Calculated properties

Task: estimate the ωB97M-V//ωB97X-D3(BJ) result for gaseous Fe(CO)3(py)⁺ (quartet, cation of: tricarbonyl(pyridine)iron) (remark: a ground state's spin is unsure).
Answer: electronic energy of the doublet relative to the quartet 0.12 eV

Q: What does B2GP-PLYP-D3(BJ)//ωB97X-D3(BJ) give for gaseous CoCp(py)⁺ (quartet, cation of: (cyclopentadienyl)(pyridine)cobalt) (remark: the doublet is spin-contaminated, so the true gap may differ much)?
A: The electronic energy of the doublet relative to the quartet is 0.64 eV.